HSE06 on r2SCAN geometries predicts that a Ga atom (bonded to 4 O; 2.55 Å from the defect) at interstitial H (charge -1; as a hydroxyl; nearest metals Zn at 2.4 Å, Ga at 2.4 Å, Ga at 2.5 Å, In at 2.7 Å and Zn at 2.7 Å) in non-crystalline InGaZnO4 formed by cooling at 270 kelvin per picosecond (remark: such values missed their lab check; a learned potential made the glass; the structure isn't a minimum in HSE06; it may ionize in a larger cell; metals trap two of the electrons, and in HSE06 such forms are almost never as stable as charge +1) has a quadrupole coupling C_Q of ⁷¹Ga of 17.4 MHz.
r²SCAN predicts that a Ga atom (bonded to 4 O; 2.51 Å from the defect) at interstitial H (charge -1; as a hydroxyl; nearest metals Ga at 2.5 Å, In at 2.7 Å, Ga at 3.2 Å, In at 3.2 Å and Ga at 3.5 Å) in amorphous multicomponent oxide with In, Ga and Zn cations in a mole ratio of 2:2:1 (remark: such values missed their lab check; a learned potential made the glass; it may ionize in a larger cell; metals trap two of the electrons, and in HSE06 such forms are almost never as stable as charge +1; includes a lasting rearrangement of the glass) has a quadrupole coupling C_Q of ⁷¹Ga of 18.0 MHz and a field-gradient asymmetry η of 0.29.
HSE06 on r2SCAN geometries predicts that a Ga atom (bonded to 5 O; 3.89 Å from the defect) at interstitial H (charge -1; as a hydroxyl; nearest metals Ga at 2.4 Å, Ga at 2.4 Å, Ga at 2.8 Å, Ga at 3.0 Å and Ga at 3.3 Å) in amorphous Ga2O3 (a-Ga2O3) (remark: such values missed their lab check; a learned potential made the glass; metals trap two of the electrons, and in HSE06 such forms are almost never as stable as charge +1; includes a lasting rearrangement of the glass) has a quadrupole coupling C_Q of ⁷¹Ga of -7.3 MHz.
r²SCAN gives a Ga atom (bonded to 4 O; 3.61 Å from the defect) at an O vacancy (charge 0; the missing O was bonded to 1 In, 1 Ga and 1 Zn; nearest metals Ga at 1.4 Å, Zn at 2.0 Å, In at 2.0 Å, In at 3.3 Å and Zn at 3.4 Å) in amorphous multicomponent oxide with In, Ga and Zn cations in a mole ratio of 2:3:1 (remark: such values missed their lab check; a learned potential made the glass; the sign means little, as η is near 1) a quadrupole coupling C_Q of ⁷¹Ga of 16.6 MHz and a field-gradient asymmetry η of 0.94.
LAK on r2SCAN geometries predicts that a Ga atom (bonded to 5 O at 1.89 to 2.12 Å) in a-InGaO (In:Ga = 1:1) (defect-free, quenched sample 2) (remark: such values missed their lab check; a learned potential made the glass) has a quadrupole coupling C_Q of ⁷¹Ga of -14.8 MHz.
r²SCAN gives a Ga atom (bonded to 4 O at 1.82 to 1.91 Å) in amorphous multicomponent oxide with In, Ga and Zn cations in a mole ratio of 1:1:2 (defect-free, quenched sample 2) (remark: such values missed their lab check; a learned potential made the glass; the sign means little, as η is near 1) a quadrupole coupling C_Q of ⁷¹Ga of -12.8 MHz and a field-gradient asymmetry η of 0.98.
LAK on r2SCAN geometries predicts that a Ga atom (bonded to 5 O; 3.53 Å from the defect) at an O vacancy holding one H (charge -1; as H on metal; the missing O was bonded to 3 Ga; nearest metals Ga at 1.3 Å, Ga at 2.0 Å, Ga at 2.4 Å, Ga at 3.0 Å and Ga at 3.5 Å) in amorphous Ga-Zn oxide (Ga:Zn = 5:1) (remark: such values missed their lab check; a learned potential made the glass; metals trap two of the electrons, and in HSE06 such forms are almost never as stable as charge +1) has a quadrupole coupling C_Q of ⁷¹Ga of 11.8 MHz.
r²SCAN gives a Ga atom (bonded to 4 O; 3.94 Å from the defect) at interstitial H (charge -1; as a hydroxyl; nearest metals Zn at 2.2 Å, Ga at 2.5 Å, Ga at 2.7 Å, In at 2.8 Å and Ga at 3.0 Å) in amorphous multicomponent oxide with In, Ga and Zn cations in a mole ratio of 1:3:2 (remark: such values missed their lab check; a learned potential made the glass; it may ionize in a larger cell; metals trap two of the electrons, and in HSE06 such forms are almost never as stable as charge +1; includes a lasting rearrangement of the glass) a quadrupole coupling C_Q of ⁷¹Ga of -12.1 MHz and a field-gradient asymmetry η of 0.56.
LAK on r2SCAN geometries gives a Ga atom (bonded to 5 O; 3.97 Å from the defect) at an O vacancy (charge 0; the missing O was bonded to 3 In and 1 Zn; nearest metals In at 1.8 Å, In at 2.0 Å, Zn at 2.1 Å, In at 2.6 Å and Ga at 3.3 Å) in amorphous multicomponent oxide with In, Ga and Zn cations in a mole ratio of 2:1:1 (remark: such values missed their lab check; a learned potential made the glass) a quadrupole coupling C_Q of ⁷¹Ga of -14.1 MHz.
LAK on r2SCAN geometries predicts that a Ga atom (bonded to 5 O; 2.77 Å from the defect) at interstitial H (charge -1; as H on metal; nearest metals In at 1.8 Å, In at 1.9 Å, Ga at 2.8 Å, Ga at 3.0 Å and Ga at 3.7 Å) in a-InGaO (In:Ga = 3:1) (remark: such values missed their lab check; a learned potential made the glass; usually not the lowest form at this charge) has a quadrupole coupling C_Q of ⁷¹Ga of 16.9 MHz.